When K₂B₂S₇ [P-1] is calculated with r²SCAN, the lattice parameter a is 6.848 Å, the unit-cell edge length b is 8.212 Å and the unit-cell parameter c is 10.53 Å.
We ran r²SCAN on zinc-blende BePo and found that its lattice parameter a is 5.870 Å. In experiments on it, a = 5.838 Å (zincblende, 298 K).